Computed values

Compound  Case  Theory  Remark  Result
α-cristobalite SiO2(101) surface with 4.9 single silanol groups per nm²  band of the antisymmetric Ga-O stretch of OH bonded to Ga (one mode per cell) at the reacting site before the step Ga-O-H* + HfCl4 → Ga-O-HfCl3* + HCl (earlier: GaMe3 binds at O-H and loses Me as CH4, then H2O replaces the grafted group's Me with OH, releasing CH4 (twice)), 1.6 nm² surface cell  r2SCAN+rVV10  not checked against measurements; less sure, as it couples to atoms that were held  infrared intensity (per cell, field normal to the surface) 5.2 km/mol
hydroxylated (001) surface of monoclinic HfO2 with 7.6 bridging OH groups per nm²  band of the O-H stretch of OH bonded to two Hf (4 modes per cell), 1.1 nm² surface cell  rev-vdW-DF2  not checked against measurements  infrared intensity (per cell, field normal to the surface) 43 km/mol
amorphous InGaZnO4 with 6.9 OH per nm²  band of the rock of CH3 bonded to Al (the lower in wavenumber of 2 such; 2 modes per cell) at the reacting site after the step O-H* + AlMe3 → O-AlMe2* + CH4, 1.2 nm² cell  rev-vdW-DF2  not checked against measurements; one small patch, and a learned potential made the glass; the product may have lower forms  infrared intensity (per cell, field normal to the surface) 5.2 km/mol
clean Si(001)-2×1, with its top two layers of Ge  band of the scissor of AsH2 bonded to Ge (one mode per cell) at the reacting site after the step AsH3(g) → AsH2* + H* (at the two atoms of one dimer (bare Ge and bare Ge)), 2.4 nm² surface cell  DFT (PBEsol)  not checked against measurements; the product may have lower forms; rough, from few k-points  infrared intensity (per cell, summed over both in-plane directions) 39 km/mol
pristine Ru(0001)  band of the antisymmetric C-H stretch of CH3 bonded to C (2 modes per cell) at the reacting site after the step EtSH → SEt* + H* (EtSH dissociates at a bond to H), 1.0 nm² surface cell  DFT (PBEsol)  not checked against measurements; the product may have lower forms  infrared intensity (per cell, field normal to the surface) 3.2 km/mol
β-Si3N4(0001) with 6.0 NH2/nm² and 6.0 NH/nm²  band of the antisymmetric N-H stretch of NH2 bonded to Hf (2 modes per cell) at the reacting site after the step N-Hf(NH2)(NEtMe)2* + NH3 → N-Hf(NH2)2(NEtMe)* + HNEtMe (earlier: Hf(NEtMe)4 binds at N-H and loses NEtMe as HNEtMe, then NH3 replaces the grafted group's NEtMe with NH2, releasing HNEtMe), 1.5 nm² surface cell  r2SCAN+rVV10  not checked against measurements; the product may have lower forms  infrared intensity (per cell, field normal to the surface) 0.9 km/mol